First-principles data

amorphous In-Ga-Zn oxide (In:Ga:Zn = 2:1:1), nearest metal to an H on metal at an O vacancy holding two H (charge 0) by r2SCAN ΔSCF (remark: not checked against measurements; a learned potential made the glass; some sites include a lasting rearrangement of the glass) → core-level In 3d binding-energy shift (relative to its element's mean in the defect-free film, mean over 8 sites where that is In) 0.20 eV, core-level In 3d binding-energy shift (relative to its element's mean in the defect-free film, lowest of 8 sites where that is In) -0.14 eV
amorphous oxide with a metal composition of In:Ga:Zn = 5:1:3, O atom (neighbours Ga at 1.82 Å (which has 3 O), Ga at 1.83 Å (4 O), Zn at 2.08 Å (5 O); 3.19 Å from the defect) at an O vacancy holding one H (charge 0; as H on metal; the missing O was bonded to 1 Ga and 2 Zn; nearest metals Zn at 1.6 Å, Zn at 2.0 Å, Ga at 2.3 Å, In at 3.1 Å and Ga at 3.4 Å) by HSE06 on r2SCAN geometries (remark: a learned potential made the glass; it may ionize in a larger cell; this form is never the stable one in HSE06) → net s spin on the atom (in its PAW sphere) 0.007 electrons, net p spin on the atom (in its PAW sphere) 0.040 electrons
polar orthorhombic (Pca21) HfO2 with Y on 3.12% of the cation sites and P on 3.12% of the cation sites, stress-free, one quasi-random Hf30YPO64 cell by HSE06 (remark: not checked against measurements) → theoretical band gap (counting any defect levels) 5.93 eV
the reaction HI* → H* + I* on Ru(0001) precovered with 1.9 (Cp) per nm², 1.59 nm² cell by RPBE//rev-vdW-DF2 (remark: the clean surface's value is doubtful; the clean surface's cell may differ in width) → energy of the transition state less that on the clean surface, both relative to the gas 0.41 eV
Ge(100)-(2×1):H,SH with one of each on every dimer and all SH along the same edge of the row, surface S atom (bonded to Ge, and to W of the adsorbate; 0.1 Å above the adsorbate-free surface's top heavy atom) beside the adsorbed product of the step S-H* + WF6 → S-WF5* + HF, coverage 0.78 per nm² by r2SCAN on r2SCAN+rVV10 geometries (remark: the product may have lower forms) → Bader charge of S (ground state) -0.69 e
indium(III) phosphide, C in an interstitial position, neutral, 2 unpaired electrons, 1e20 defects/cm³ by PBEsol (partly with r2SCAN force constants) + T-matrix and Boltzmann transport (remark: the same calculation in r2SCAN missed its lab check; leaves out scattering by the defect's spin or reorientation) → reduction of the lattice thermal conductivity at 300 K 62 %, added thermal resistivity at 300 K 32 m K/kW
m-hafnium dioxide, S-Zr pair (S<sub>O</sub>–Zr<sub>Hf</sub>), in its lowest form at each charge by HSE06 (remark: not checked against measurements) → relaxation volume (charge -1, Fermi level at the valence band top) 7.0 Å³, relaxation volume (charge -1, Fermi level at the conduction band bottom) 6.9 Å³
c-indium sesquioxide, Mo-O pair (Mo<sub>In</sub>–O<sub>i</sub>), charge +3, on the In site with 6 O at 2.13 to 2.23 Å, atom: O with 1 O at 1.46 Å, 1 Mo at 2.01 Å and 1 In at 2.23 Å, part of the defect by r2SCAN → Bader charge of O (ground state) -0.58 e, change in the Bader charge of O (from the perfect crystal) 0.71 e